Computed values

Calculations on Y4AsBiSb2 (Cmmm) with GGA-PBEsol yield a ΔHf of -1.23 eV per atom. With GGA-PBEsol, we obtain for Rb2CsIrCl6 (I4/m) a ΔHf of -1.44 eV per atom. With r2SCAN+D3(BJ), we obtain for BaVSbO6 (P312) a ΔHf of -2.39 eV per atom. Calculations on LaZnCu4 (F-43m) with GGA-PBEsol yield a ΔHf of -0.15 eV per atom. Calculations on ZrInSeS (R3m) with GGA-PBEsol yield a ΔHf of -1.09 eV per atom. With HSE06 hybrid DFT, we obtain for HfAuIn (F-43m) (remark: doubtful: it includes the strain energy of another functional's geometry) a ΔHf of -0.47 eV per atom. Calculations on ordered Ba0.5Sr0.5CuP (P-3m1) with PBEsol+D3(BJ) yield a ΔHf of -0.83 eV per atom. Calculations on FeCo2Pd (P4mm) with vdW-DF-cx (remark: doubtful: it includes the strain energy of another functional's geometry) yield a ΔHf of 0.03 eV per atom. Calculations on Ti4Cu (I4/m) with AM05 (remark: doubtful: it includes the strain energy of another functional's geometry) yield a ΔHf of 0.01 eV per atom. With rVV10, we obtain for HfTi2S4Se2 (P-3m1) a ΔHf of -1.40 eV per atom. Calculations on W3MoN4 (Pm) with GGA-PBEsol yield a ΔHf of -0.23 eV per atom. Calculations on LuTi2TaO8 (I-4m2) with DFT-LDA (remark: doubtful: it includes the strain energy of another functional's geometry) yield a ΔHf of -3.38 eV per atom. With GGA-PBEsol, we obtain for SrCuP (P-6m2) a ΔHf of -0.83 eV per atom. With SevenNet-l3i5 (machine-learned potential), we obtain for Mn2Nb5 (R-3m) a ΔHf of 0.16 eV per atom. With GGA-PBEsol, we obtain for YSc2In3S6 (C2/m) a ΔHf of -1.38 eV per atom. Calculations on POBr (P4/nmm) with rev-vdW-DF2 yield a ΔHf of -0.66 eV per atom.